With PET-MAD-S 1.6 (machine-learned potential), we obtain for ordered AlP0.8As0.2 (space group No. 44) a bulk modulus B of 77 GPa.
With DFT-PBEsol, we obtain for Ga1 Na1 S2 (space group No. 164) a bulk modulus B of 60 GPa.
With HSE06+D3(BJ), we obtain for Ga1 In3 S2 Te2 (space group No. 8) a bulk modulus B of 29 GPa.
With DFT-PBEsol, we obtain for LiTaOsPb (space group F-43m) a bulk modulus B of 175 GPa.
With DFT-PBEsol, we obtain for As1 B2 In2 Sb3 (space group No. 115) a bulk modulus B of 68 GPa.
With PET-MAD-S 1.6 (machine-learned potential), we obtain for Ba1 C3 Cd2 N6 (space group No. 12) a bulk modulus B of 75 GPa.
With PET-OMat-S (machine-learned potential), we obtain for HfAu4Al3 (space group P4/mmm) a bulk modulus B of 122 GPa.
Calculations on Cu5 W1 (space group No. 189) with PET-OMAD-S (machine-learned potential) yield a bulk modulus B of 180 GPa.